Crystal, Symmetry, Theory, Result
CuAlSe2, R3m, r²SCAN, average on-site force constant of Cu 75 N/m; average on-site force constant of Al 144 N/m; average on-site force constant of Se 142 N/m
Cs2MnSe4Ti, "Fddd, #70", r2SCAN+rVV10, average on-site force constant of Cs 22 N/m; average on-site force constant of Mn 121 N/m; average on-site force constant of Ti 260 N/m; average on-site force constant of Se 103 N/m
MnO8S2Sr, "R-3, #148", r2SCAN+U, average on-site force constant of Sr 64 N/m; average on-site force constant of Mn 126 N/m; average on-site force constant of S 1246 N/m; average on-site force constant of O 360 N/m
RbSb2, C2/m, r2SCAN+rVV10, average on-site force constant of Rb 22 N/m; average on-site force constant of Sb 99 N/m
HgSe2Zn, "I-42d, #122", r2SCAN+rVV10, average on-site force constant of Hg 70 N/m; average on-site force constant of Zn 98 N/m; average on-site force constant of Se 127 N/m
F12NiRh2, "P-1, #2", r2SCAN+U+rVV10, average on-site force constant of Ni 222 N/m; average on-site force constant of Rh 838 N/m; average on-site force constant of F 163 N/m
Ba2OP2Sr2, "I4/mmm, #139", r2SCAN+rVV10, average on-site force constant of Ba 54 N/m; average on-site force constant of Sr 102 N/m; average on-site force constant of P 59 N/m; average on-site force constant of O 107 N/m
FMnO, "Imma, #74", r2SCAN+U, average on-site force constant of Mn 339 N/m; average on-site force constant of O 242 N/m; average on-site force constant of F 108 N/m
BaK2O7Ta2, "I4/mmm, #139", r²SCAN, average on-site force constant of K 46 N/m; average on-site force constant of Ba 143 N/m; average on-site force constant of Ta 491 N/m; average on-site force constant of O 195 N/m
BaCrS2, P4/nmm, r²SCAN, average on-site force constant of Ba 53 N/m; average on-site force constant of Cr 131 N/m; average on-site force constant of S 95 N/m
Ge6Mn6Zr, "P6/mmm, #191", r²SCAN, average on-site force constant of Zr 147 N/m; average on-site force constant of Mn 191 N/m; average on-site force constant of Ge 140 N/m
BaNiNpS3, "Cmcm, #63", r²SCAN, average on-site force constant of Ba 67 N/m; average on-site force constant of Ni 78 N/m; average on-site force constant of Np 188 N/m; average on-site force constant of S 111 N/m
MnSSe, "R3m, #160", r2SCAN+rVV10, average on-site force constant of Mn 182 N/m; average on-site force constant of Se 124 N/m; average on-site force constant of S 127 N/m
AlRbSe2, "Fddd, #70", r2SCAN+rVV10, average on-site force constant of Rb 20 N/m; average on-site force constant of Al 186 N/m; average on-site force constant of Se 113 N/m
rock-salt vanadium nitride, -, r²SCAN, average on-site force constant of V 157 N/m; average on-site force constant of N 219 N/m
orthorhombic perovskite NaO3Os, -, r²SCAN, average on-site force constant of Na 61 N/m; average on-site force constant of Os 549 N/m; average on-site force constant of O 220 N/m